Computed values

Crystal  System  Method  Remark  Kinetic energy of the atoms that stay (at the run's end, after 256 fs) [eV]  Gain in potential energy (at the run's end, after 256 fs) [eV]  Energy carried off by the damping that stands for the surrounding solid (at the run's end, after 256 fs) [eV]
restructured variant of non-crystalline Si₃N₄ carrying both NH and F  one impact of a neutral 50 eV Ar atom, incident at 75° from the normal, on a line that passes 1.95 Å from F 0.4 Å below the top and 1.99 Å from H 0.7 Å above the top, slab at 0 K  r2SCAN molecular dynamics  one trajectory, not a mean; a learned potential made the glass  1.56  4.43  2.85